Calculated properties

Formula & Space group & Case & Method & Remark & Surface energy [J/m2] \\
\hline
MgNiSn2 & Cmmm & (100) surface, 9.2 Å film & r²SCAN+rVV10 & doubtful: it includes the strain energy of another functional's geometry & 1.01 \\
Ti$_{13}$Ni$_{2}$ & P-1, no. 2 & (010) surface plane, 12.8 Å thin film & r²SCAN+rVV10 & doubtful: it includes the strain energy of another functional's geometry & 2.44 \\